Simulation summary

* monoclinic Ba₃Au₂In₇ (#12): DFT (r2SCAN) density of states within about 0.4 eV of the Fermi level 0.437 states/eV per atom
* rhombohedral Ba₃NiO₄ (#167), Cs_Ba defect, substituted fraction x = 1/12: r2SCAN+rVV10 net spin moment of the cell 9 μB, largest spin moment on one atom 1.518 μB
* Pt4SeS3 (Pm-3m): DFT (PBEsol) bulk modulus 171 GPa
* tetragonal RbKN₆ (#97): hybrid DFT (HSE06) volume 18.2 Å³/atom